gas-phase ligand exchange between Hf(CH₃O)₄ and BH₃ to form HfH(CH₃O)₃ and BH₂OCH₃ by collision-limit rate theory on ωB97M-V//ωB97X-D3(BJ) (remark: not checked against measurements; no saddle was found, and the real rate may be far lower; the pair may be trapped as a complex) => log10 of an upper bound on the high-pressure-limit rate coefficient in cm³ molecule⁻¹ s⁻¹ at 100 °C -9.3, log10 of an upper bound on the high-pressure-limit rate coefficient in cm³ molecule⁻¹ s⁻¹ at 200 °C -9.2, log10 of an upper bound on the high-pressure-limit rate coefficient in cm³ molecule⁻¹ s⁻¹ at 300 °C -9.2, log10 of an upper bound on the high-pressure-limit rate coefficient in cm³ molecule⁻¹ s⁻¹ at 400 °C -9.1